Calculated properties

When MgScIrCu [No. 216] is calculated with MACE-MPA-0 (machine-learned potential), the ΔH_f is -0.50 eV atom⁻¹.
We ran PET-MAD-S 1.6 (machine-learned potential) on Al4BAs5 [No. 160] (remark: without LO-TO splitting) and found that its highest-frequency Γ mode without LO–TO splitting is 618 cm^-1.
We ran PET-OMAD-S (machine-learned potential) on BiAsTe3 [No. 11] and found that its ΔH_f is -0.08 eV atom⁻¹.
We ran HSE06 on HfAlSi [No. 43] (remark: without LO-TO splitting) and found that its highest-frequency Γ mode without LO–TO splitting is 346 cm^-1.
We ran r2SCAN on InCdBiBr6 [No. 149] and found that its ΔH_f is -1.01 eV atom⁻¹.
We ran PBEsol on CsKScInCl6 [R3] and found that its polycrystalline shear wave velocity is 1.302 km/s and its Debye temperature derived from elastic moduli is 139.3 K.
When spinel Ge2SiN4 (+1% biaxial strain in the (111) plane) is calculated with HSE06, the theoretical direct gap E_g,dir is 2.901 eV.
We ran r2SCAN on ZrInSe [No. 129] and found that its ΔH_f is -0.91 eV atom⁻¹.
We ran vdW-DF3-opt2 on Hg2Zn4S3Se3 [No. 156] (+1% uniaxial strain along [0001]) and found that its cell volume per atom is 23.4 Å^3/atom.
We ran r2SCAN on Mg2HgO3 [No. 47] and found that its density of states N(E) averaged over approximately E_F ± 0.4 eV is 0.070 states/eV per atom.
When RbScGeCl6 [No. 149] (-2.25% biaxial strain in the (10-10) plane) is calculated with GAM, the strain energy per atom is 2.473 meV/atom and the average in-plane stress (tensile positive) is -0.409 GPa.
When Si2GeSn [No. 42] (at 3 GPa) is calculated with TASK, the theoretical VBM–CBM gap is 0.46 eV.
When NiLuZn [No. 189] is calculated with PBEsol, the compression modulus is 107 GPa.
When PbZn3Se2Te2 [No. 6] is calculated with HSE06, the avg. NN distance at the Pb site (4 neighbors) is 2.942 angstrom.
We ran PET-OMat-S (machine-learned potential) on MgPb2SnTe2S2 [No. 10] and found that its ΔH_f is -0.50 eV atom⁻¹.
When KNiF2Cl2 [No. 123] (on the lattice of KTiF2Cl2) is calculated with PBEsol, the minimum optical phonon frequency ω_min at the Γ point (imaginary modes negative) is 63.35 cm^-1.
We ran GLLB-SC on Au2InAlS2Se2 [C2] (-3% biaxial strain in the (010) plane) and found that its theoretical direct gap E_g,dir is 2.980 eV.
When HfZr2O6 [No. 8] is calculated with PBEsol, the compression modulus is 143 GPa.
We ran AM05 on alpha-VIr [No. 65] (-1.2% uniaxial strain along [010]) and found that its theoretical VBM–CBM gap is 0.00 eV.
We ran r2SCAN on Cd4SSeTe2 [No. 160] (+1% biaxial strain in the (0001) plane) and found that its cell volume per atom is 31.4 Å^3/atom.
We ran r2SCAN on Ba2Rh2Zn [No. 71] and found that its λ_e-ph is 0.302 and its 300 K electron mean free path is 9.243 nm.
We ran HSE06 on In2GaF5 [I4mm] (-1% uniaxial strain along [110]) and found that its theoretical VBM–CBM gap is 3.31 eV.
We ran PBEsol on Zr3As2O3 [Cmcm] and found that its minimum optical phonon frequency ω_min at the Γ point (imaginary modes negative) is -244.5 cm^-1.
We ran MACE-MPA-0 (machine-learned potential) on Hf3RuN4 [No. 65] and found that its G_VRH is 82.12 GPa, its VRH Young's modulus is 217.0 GPa, its Poisson's ratio ν_H in the Hill approximation is 0.321, its polycrystalline longitudinal elastic wave velocity v_l is 4.957 km/s, its polycrystalline shear wave velocity is 2.543 km/s and its Debye temperature derived from elastic moduli is 377.7 K.